Calculated properties

| Formula | System | Theory | Remark | Result |
|---|---|---|---|---|
| Si2H6 adsorbed on Si-terminated TiSi(210) (axes b < c < a) | - | rev-vdW-DF2 | an adsorbate has partly split | shortest bond from adsorbate Si to surface Ti 2.69 Å; shortest bond from adsorbate Si to surface Si 2.83 Å; shortest bond from adsorbate H to surface Ti 1.87 Å; longest Si-H bond length within the adsorbate 1.61 Å; Si-Si bond length within the adsorbate 2.69 Å |
| SiH$_3$I on the Si/Ti-terminated (0001) surface of Ti$_5$Si$_3$ | - | rev-vdW-DF2 | the program warned about an electronic state; an adsorbate has partly split | shortest bond from adsorbate Si to surface Ti 2.51 Å; shortest bond from adsorbate H to surface Ti 1.83 Å; shortest bond from adsorbate I to surface Ti 2.71 Å; longest Si-H bond length within the adsorbate 1.67 Å; Si-I bond length within the adsorbate 3.02 Å |
| SiBrCl adsorbate on the silicon-terminated (111) face of TiSi$_2$ in the C54 structure | - | rev-vdW-DF2 | some starts fell apart, so it may be short-lived | shortest bond from adsorbate Si to surface Ti 2.48 Å; shortest bond from adsorbate Si to surface Si 2.55 Å; Cl-Si bond length within the adsorbate 2.10 Å; Si-Br bond length within the adsorbate 2.28 Å |
| SiH4 adsorbed on bare TiN(111), ending in Ti | coverage 1.08 per nm², reacted: split into SiH2 (on Ti) and 2 × H (on Ti), 2 Si-H bonds opened | RPBE | the slab's magnetism is unchecked | shortest bond from adsorbate Si to surface Ti 2.47 Å |
| H3SiNMe2 adsorbed on the clean Ti(0001) surface | coverage 0.84 per nm², reacted: split into SiC2H6N (on Ti) and 3 × H (on Ti), 3 Si-H bonds opened | vdW-DF2 | - | shortest bond from adsorbate Si to surface Ti 2.56 Å |